Computed values

Cd2K2OSe2 (C2/m), +3% isotropic strain within the (010) plane / r²SCAN / average volume per atom: 26.5 Å3/atom
Cu2ScLaO2Te2 (P4mm), at the lattice parameters of LuScCu2O2Te2 / HSE06 / theoretical E_g (direct): 1.953 eV
TcRbF6 (Fm-3m), +2% isotropic strain within the (110) plane / r²SCAN / total energy per atom referenced to zero strain: 1.112 meV atom⁻¹ / average in-plane normal stress (+ tensile, − compressive): 0.316 GPa
TaLiSe2 (P-6m2) / SCAN+rVV10 / m_h* (harmonic average over directions): 0.847 m_e
Ni2CoCr (P4/mmm), at the lattice parameters of CrCoPt2 / PBEsol+DMFT / theoretical band gap: 0.00 eV
Ca5OSe4 (I-4m2) / HSE06 (remark: doubtful: two programs disagree under PBEsol) / c: 28.24 angstrom
Ir4TiSc3 (P4/mmm) / MACE-MPA-0 (machine-learned potential) (remark: doubtful: it relaxed to a cell whose proportions differ from the given one's by over 8%) / average volume per atom: 16.4 Å3/atom
Al2SSe2 (I4_1md), at the lattice parameters of Ga2SSe2 / r2SCAN0 / theoretical band gap: 4.55 eV
BeHg2MgTe4 (P-4m2) / HSE06 / lowest ω_opt(Γ) (< 0 if imaginary): 25.84 cm⁻¹
B5N2P2As (R3m) / AM05 / average volume per atom: 9.8 Å3/atom
Co3Ni2Pt (P4/mmm) / PET-OMat-S (machine-learned potential) (remark: without LO-TO splitting) / maximum zone-center phonon frequency (no LO-TO splitting): 253 cm⁻¹
MgB2GeN4 (I-42m), external pressure of 8 GPa / r²SCAN / average volume per atom: 8.2 Å3/atom